ScBi₃Sb₂Se₉ (P3m1); rev-vdW-DF2; E_f: -0.6 eV atom⁻¹
Sn2AlTaO6 (R-3); r2SCAN+rVV10; ρ_calc: 5.918 g/cm^3; avg. NN distance r_NN: 1.959 Å; length of lattice vector a: 5.051 Å; lattice constant c: 41.26 Å; average nearest-neighbor distance at the 3-coordinate Sn site: 2.138 Å
ScSb₃Se₄TeS (Pm), at 4.5 GPa; HSE06+D3; computed band-gap energy: 0.4 eV
Pb₄AgAuO₆ (Cmcm), at 20 GPa; DFT (r2SCAN); length of lattice vector a: 12.91 Å; cell length b: 5.229 Å; lattice constant c: 9.893 Å; ρ_calc: 12.23 g/cm^3; avg. NN distance r_NN: 2.149 Å; average nearest-neighbor distance at the 7-coordinate Pb site: 2.557 Å
Lu2AuCu (Pmc21); PET-MAD-S 1.6 (machine-learned potential); isotropic shear modulus μ (Hill approximation): 31.73 GPa; aggregate Young's modulus Y (VRH): 84.79 GPa; Voigt-Reuss-Hill Poisson ratio ν_VRH: 0.336; polycrystalline longitudinal sound velocity: 3.253 km s⁻¹; v_t (polycrystal): 1.617 km s⁻¹; Debye temperature from elastic wave velocities: 196.2 K
Sc₅GaN₆ (C2/m); hybrid DFT (HSE06); volume: 11 Å^3/atom
Sr4Zr3O10 (I4/mmm), +1% uniaxial strain along [110]; rigid-ion Morse (force field); volume: 15 Å^3/atom
MgAg6Al (P4/mmm); SevenNet-l3i5 (machine-learned potential); E_f: -0.1 eV atom⁻¹
Ba₂NiCuAs₂ (P-6m2), on the lattice of Sr2NiCuAs2; PBEsol+SOC; density of states within about 0.2 eV of the Fermi energy: 0.602 states/eV per atom
CsIBr₆ (C2/m); DFT-PBEsol; volume: 39 Å^3/atom
VFePdNi (P2/m); PBEsol+SOC; density of states within about 0.2 eV of the Fermi energy: 0.970 states/eV per atom; maximum local spin moment: 2.435 μB; magnitude of the largest atomic orbital magnetic moment: 0.048 μB
MgMoN₂ (P3m1), P3m1 order with 25% unlike pairs; PET-OMAD-S (machine-learned potential); E_f: -0.7 eV atom⁻¹